Calculated properties

[r2SCAN meta-GGA] CdHg₂Mn₂O₅ (cadmium mercury manganese oxide) (R3m): calculated density = 7.634 g/cc, nearest-neighbor distance averaged over all atoms = 2.082 Å, a = 3.468 Å, lattice parameter c = 44.07 Å, mean Mn-site bond distance (CN = 4) = 2.035 Å
[DFT (PBEsol)] CsNa₂LaCl₆ (cesium sodium lanthanum chloride) (R3): Hill shear modulus = 5.69 GPa, E_VRH = 15.12 GPa, elastic tensor component C11 = 22.92 GPa, elastic tensor component C12 = 12.80 GPa, elastic tensor component C13 = 10.29 GPa, elastic tensor component C33 = 20.29 GPa
[r2SCAN meta-GGA] Ga₂Ag₂S₃Te (C2), biaxial ε_∥ = -1.5%, (001) plane: mean atomic volume = 23.2 Å^3/atom
[HSE06 hybrid DFT] MgZn₅O₆ (magnesium zinc oxide) (P31m): computed direct band gap = 2.922 eV
[rVV10] Nb3S5Te (Cm): electronic density of states near the Fermi level (within about 0.2 eV) = 0.988 states/eV per atom
[r2SCAN meta-GGA] Pt-Rh compound PtRh (Pmmn): room-temperature resistivity = 10.4 μΩ cm
[PET-OMAD-S (machine-learned potential)] Pd-Zn compound Pd₇Zn (I4/mmm): elastic tensor component C44 = 79.19 GPa, Poisson's ratio ν_H in the Hill approximation = 0.381, aggregate compressional wave velocity V_P = 4.604 km/s, transverse sound velocity v_t of the polycrystalline aggregate = 2.022 km/s, θ_D from elastic constants = 279.7 K
[HSE06 hybrid DFT] Mo-Pt compound MoPt (Amm2): min. optical phonon freq. at Γ (imag. as negative) = 118.6 cm-1
[MS2] Zn₂K₂PAs (P-6m2): mean atomic volume = 25.2 Å^3/atom
[PET-MAD-S 1.6 (machine-learned potential)] TaPtAl (F-43m) (remark: without LO-TO splitting): highest optical phonon frequency at Γ = 295 cm-1
[MACE-MPA-0 (machine-learned potential)] Rh-Ag compound Rh₅Ag (P4/mmm), at 4 GPa (remark: without LO-TO splitting): highest optical phonon frequency at Γ = 196 cm-1
[DD-PBE0] GaN (R3m), +0.8% biaxial strain in the (0001) plane: computed direct band gap = 3.084 eV; vs observed: unstrained GaN (wurtzite, P63mc): band gap 3.44 eV (300 K)
[r2SCAN meta-GGA] Ni2ScGe2 (I4/mmm): c-axis resistivity–mean free path product = 6.947 10⁻¹⁶ Ω m²
[r2SCAN meta-GGA] CsRb2KAu2Bi2 (Pm): mean atomic volume = 39.9 Å^3/atom
[HSE06 hybrid DFT] BaSnO3 (C2/m): computed energy band gap = 3.83 eV; vs observed: BaSnO3 (perovskite, Pm-3m): band gap 3.1 eV
[r2SCAN meta-GGA] AgGaSe₂ (silver gallium selenide) (P4₂/m): calculated density = 4.459 g/cc, nearest-neighbor distance averaged over all atoms = 2.453 Å, a = 6.313 Å, lattice parameter c = 6.271 Å; vs observed: AgGaSe2 (chalcopyrite, I-42d): density 5.84 g/cm³ (X-ray)
[r²SCAN0] RbTlS (rubidium thallium sulfide) (P3m1): computed direct band gap = 3.110 eV
[MS2] Ag-Pt compound AgPt (P4/mmm), superlattice with 1/1 periodicity: mean atomic volume = 15.7 Å^3/atom
[HSE06 hybrid DFT] Cd₂Mg₂ZnSe₅ (cadmium magnesium zinc selenide) (R3m): computed direct band gap = 2.025 eV
[B1WC] InGaAlN₃ (indium gallium aluminum nitride) (P3m1): computed energy band gap = 1.90 eV
[PET-MAD-S 1.6 (machine-learned potential)] Ti4VMo3C4 (R3m) (remark: doubtful: the cell is unstable against strain in DFT): elastic tensor component C44 = 58.45 GPa, Poisson's ratio ν_H in the Hill approximation = 0.327, aggregate compressional wave velocity V_P = 6.817 km/s, transverse sound velocity v_t of the polycrystalline aggregate = 3.458 km/s, θ_D from elastic constants = 498.4 K
[PET-OMat-S+D3(BJ) (machine-learned potential)] Al₃PAsSb (C222₁), at 1.5 GPa: lattice thermal conductivity (κ_xx + κ_yy + κ_zz)/3 at 300 K = 25.53 W m-1 K-1, direction-averaged lattice contribution to the thermal conductivity at 300 K with every element isotopically pure = 25.83 W m-1 K-1
[DFT-LDA] RuCeAsO (P4/nmm): magnetic moment = 0.14 μ_B/atom
[vdW-DF2] CuAlF5 (Immm): maximum site-projected spin moment = 0.771 Bohr magnetons